First-principles data

amorphous As₃₀Ge₁₁Te₅₉
functional: r²SCAN with HSE06's shift
remark: a learned potential made the glass
real part of the refractive index at 1550 nm: 4.244

amorphous Se₈₇Sn₁₃
functional: r²SCAN with HSE06's shift
remark: a learned potential made the glass
real part of the refractive index at 1550 nm: 2.703

amorphous Ga₁₅Se₈₅
functional: r²SCAN with HSE06's shift
remark: a learned potential made the glass
real part of the refractive index at 1550 nm: 2.751

amorphous Ge₄₇S₃₀Te₂₃
functional: r²SCAN with HSE06's shift
remark: a learned potential made the glass
real part of the refractive index at 1550 nm: 3.798